Formula  Symmetry  Case  Functional  Remark  Result
Sn3S2Se4  #8  -  MACE-MPA-0+D3(BJ) (machine-learned potential)  -  compression modulus 30 GPa
Pd2GaSb  Pmn21  (100) surface, 7.4 Å film  GGA-PBE  -  E_vac − E_F 4.54 eV
PtIrSi2  #31  -  GGA-PBEsol  -  mean atomic volume 14.4 Å3/atom
InAl2GaO6  R3  -  RPBE+D3  doubtful: it includes the strain energy of another functional's geometry  formation energy -2.20 eV/atom
Zr2NbMoN4  #25  neutral Zr-on-Nb antisite (Zr_Nb), 32 atoms per supercell  GGA-PBE  -  electronic DOS in a window of about ±0.4 eV centered on the Fermi energy 0.378 states/eV per atom
Sn3Ge4Si2C  #8  -  GGA-PBEsol  doubtful: it includes the strain energy of another functional's geometry  mixing energy relative to Sn3Ge4Si3 and Sn3Ge4C3 in the Cm structure 15.13 meV atom⁻¹
rock-salt MgS  Fm-3m  (110) surface, 7.3 Å film  GGA-PBEsol  -  mean distance to the closest neighbouring atom 2.453 Å; z_max − z_min of the slab's atomic positions 5.691 Å; min. internuclear distance 2.430 Å
Ag3Sn  #59  (100) face, 9.6 Å thick layer  GGA-PBE  -  electronic DOS in a window of about ±0.2 eV centered on the Fermi energy 0.276 states/eV per atom
PdMg3  Pm-3m  (111) surface, 4.8 Å film  GGA-PBEsol  doubtful  electronic DOS in a window of about ±0.2 eV centered on the Fermi energy 0.565 states/eV per atom
zirconium titanate  #119  (100) face, 5.8 Å thick layer  HSEsol  -  electron affinity (EA) 3.59 eV
Ga2AsSb  P3m1  (11-20) surface, 8.4 Å film  PBE+D3(BJ)  -  electron affinity (EA) 3.82 eV
Ge5Si5C2  Pm  Sb substituting for Ge (site 2 of 5), 1 in 20  PBEsol+D3(BJ)  doubtful: it includes the strain energy of another functional's geometry  substitutional energy 1.31 eV
KIn4  I4/mmm  (100) surface, 4.9 Å film  DFT-LDA  doubtful  electronic DOS in a window of about ±0.2 eV centered on the Fermi energy 0.482 states/eV per atom
ScInAlN3  #156  -  r²SCAN  -  theoretical widest gap in the density of states around E_F 2.155 eV; theoretical energy gap between occupied and unoccupied states 2.155 eV
CoNiSi4  #123  (101) face, 12.3 Å thick layer  GGA-PBE  doubtful: it includes the strain energy of another functional's geometry  surface formation energy 1.30 J m⁻²
GeSi3  R3m  -  RPBE  -  theoretical band gap E_g 0.65 eV
orthorhombic GeS  Pnma  sheet, 3 layers  r²SCAN  -  effective mass of electrons 1.56 m0
CsNaF2  R-3m  (11-20) surface, 3.8 Å film  PET-MAD-S 1.6+D3(BJ) (machine-learned potential)  -  surface formation energy 0.24 J m⁻²
CoNiAl2  #123  (110) face, 6.0 Å thick layer  DFT-LDA  -  E_vac − E_F 4.90 eV
SrHfTaNbO8  #8  -  revPBE  -  theoretical band gap E_g 3.19 eV
BaIn4Si3  #123  -  LAK  -  electronic DOS in a window of about ±0.4 eV centered on the Fermi energy 0.424 states/eV per atom
C54 titanium disilicide  -  -  GGA-PBEsol  -  electronic DOS in a window of about ±0.2 eV centered on the Fermi energy 0.372 states/eV per atom
Janus PtSSe  P3m1  neutral S-on-Se antisite, 27-atom cell, from the pure elements  PBE+D3(BJ)  -  energy of formation -0.13 eV
Ti4NiPt3Si4  #215  -  GGA-PBE  doubtful  static dielectric constant ε_0 25.0